Within HISS, KCuH₂ in #12 is found to have a computed direct band gap of 3.037 eV. A thin film exposing the (100) face of Ag₂Sn (t ≈ 7 Å, outermost Sn atoms replaced with In) was studied in GGA-PBEsol (remark: doubtful), where its WF equals 4.11 eV. Cu_Au in BaAu in #62 (1/16 substitution) was studied in GGA-PBEsol, where its energy of substitution equals 1.40 eV. Within TM, UIrGa₅ in #123 is found to have a DOS near E_F (about ±0.4 eV) of 0.750 states/eV per atom.